Calculated properties

compound	space group	method	remark	magnetic moment [Bohr magnetons per atom]	expt.
triclinic Li3Ni5O10 (lithium nickel oxide)	No. 1	r²SCAN+U	-	0.0	-
rhombohedral HgGa4Sb4Te	No. 160	r²SCAN+rVV10	-	0.0	-
Pt3Se4	R-3m	rev-vdW-DF2	-	0.0	-
TiIrGe	Pnma	DFT-r2SCAN	-	0.0	-
trigonal Sb2Se	No. 164	optB86b-vdW	-	0.0	-
orthorhombic ZnB4O7	No. 63	DFT-r2SCAN	-	0.0	-
monoclinic BaMn2Fe4O11 (barium manganese iron oxide)	No. 9	r²SCAN+U	-	0.3	-
Co3PdO6	P2/m	DFT-r2SCAN	-	0.0	-
monoclinic Rh2In5 intermetallic	No. 12	rev-vdW-DF2	-	0.0	-
hexagonal HfReSi (hafnium rhenium silicide)	No. 189	DFT-r2SCAN	-	0.0	-
hexagonal V5GaC2 (vanadium gallium carbide)	No. 194	r²SCAN+rVV10	-	0.0	-
tetragonal CaPt2Ge2 (calcium platinum germanide)	No. 129	DFT-r2SCAN	-	0.0	-
hexagonal KNd3Te4 (potassium neodymium telluride)	No. 194	r²SCAN+rVV10	4f moments left out	0.0	-
triclinic PbCuAsO4	No. 2	r²SCAN+U	-	0.0	-
Ca2Al2O5	Ima2	DFT-HSE06	-	0.0	-
cubic Laves phase YCo2	No. 227	DFT-r2SCAN	-	0.7	YCo2 (amorphous): saturation moment per atom = 1.07 μB (approximate, moment per Co atom)
Sr2CaWO6	P21/c	DFT-r2SCAN	-	0.0	-
KScSi2O6	C2/c	DFT-r2SCAN	-	0.0	-
tetragonal AgMg2AlTe4 (silver magnesium aluminum telluride)	No. 121	HSEsol	-	0.0	-
α-MoTe2	-	rev-vdW-DF2	-	0.0	-
monoclinic Cu3In2GaSe6 (copper indium gallium selenide)	No. 5	DFT-r2SCAN	-	0.0	-
trigonal Mo2C (molybdenum carbide)	No. 162	DFT-r2SCAN	-	0.0	-
tetragonal BaAg2SiS4	No. 121	DFT-r2SCAN	-	0.0	-
K2TeSe3	P21/c	r²SCAN+rVV10	-	0.0	-
tetragonal Nb4Pd5 intermetallic	No. 139	DFT-r2SCAN	-	0.0	-
orthorhombic BaSr2O3 (barium strontium oxide)	No. 71	DFT-HSE06	-	0.0	-
CrB-type ZrNi	-	DFT-r2SCAN	-	0.0	-
triclinic ordered SiSe0.25S0.75	No. 2	r²SCAN+rVV10	-	0.0	-
orthorhombic Cu2InS3 (copper indium sulfide)	No. 43	r²SCAN+rVV10	-	0.0	-
monoclinic ordered Mg0.75Zn0.25O	No. 8	DFT-r2SCAN	-	0.0	-
hexagonal CaScSbTe	No. 186	r²SCAN+rVV10	-	0.0	-
orthorhombic Li3Cd2In3 intermetallic	No. 71	r²SCAN+rVV10	-	0.0	-